Hf2LaTlS6 (space group Pmc21, orthorhombic) by r²SCAN+rVV10 -> bulk modulus 80 GPa
CdPoO3 (space group Cc, monoclinic) by r²SCAN+rVV10 -> bulk modulus 69 GPa
Al2BaSi2 (space group P-3m1, trigonal) by r2SCAN -> bulk modulus 60 GPa
LaBO3 (space group Pnma, orthorhombic) by PBE -> bulk modulus 101 GPa
MgNa2Cl4 (space group Pbam, orthorhombic) by r2SCAN -> bulk modulus 30 GPa
Li3PS4 (space group R3c, rhombohedral) by r2SCAN -> bulk modulus 32 GPa
InZnSc2 (space group Fm-3m, cubic) by r2SCAN -> bulk modulus 77 GPa
GdTl (space group P4/mmm) by r2SCAN -> bulk modulus 57 GPa
Ni3TeO6 (space group Pc, monoclinic) by r2SCAN -> bulk modulus 188 GPa
Ir4Cr3O14 (space group Pnnm, orthorhombic) by r²SCAN+U -> bulk modulus 251 GPa
Co3GdSi2 (space group P6/mmm, hexagonal) by r2SCAN -> bulk modulus 179 GPa
K3Sc3Zr2O10 (space group C2/m) by r²SCAN+rVV10 -> bulk modulus 86 GPa